Computed values

According to TASK, a C dangling bond with three Si neighbors and an added Br atom near the polar 4H-SiC/SiO2 interface (d = 0.9 Å into 4H-SiC, interface 2: SiO2/C-face 4H-SiC(000-1)) (remark: one site in one model; one charge is only metastable; a lower structure may be missing; its depth differs with its charge; the same calculation in HSE06 missed its lab check) has an ε(+1/0) − E_VBM, 4H-SiC of -0.09 eV.